Simulation summary

Within LDA on rescaled PBEsol geometries, the [1-10] step on the (110) surface of tungsten silicide (WSi2) (C11b structure, unreconstructed, one layer high, from the vicinal (3 3 -2) surface with terraces 11.7 Å wide, third lowest-energy edge termination in PBEsol at midway chemical potentials, whose least coordinated atom is W with 5 neighbours, with 1 fewer Si atom per period than the crystal and its terraces would have) (remark: the same calculation in r2SCAN+rVV10 missed its lab check; the unreconstructed terrace may be unstable against steps) is found to have a step formation energy per period at chemical potentials midway between the elemental limits of 1877 meV, a step formation energy β per unit length (chemical potentials halfway between the elemental limits) of 415.6 meV/Å, a step energy per repeat unit under W-rich conditions (Δμ_W = 0 relative to elemental W) of 1553 meV and a step energy per repeat unit under Si-rich conditions (Δμ_Si = 0 relative to elemental Si) of 2201 meV.